{"formula": "bare, unpassivated (-111) surface of the monoclinic polymorph of HfO2", "case": "C atom (bonded to 3 H and Si; one of 3 alike) of intact adsorbed SiMe3(OMe), surface coverage 0.76 nm⁻²", "xc": "PBEsol ΔSCF on r2SCAN+rVV10 geometries", "remark": "not checked against measurements", "core-level C 1s binding-energy shift relative to C bonded to 3 H and Si in gaseous SiMe3(OMe) [eV]": 0.33}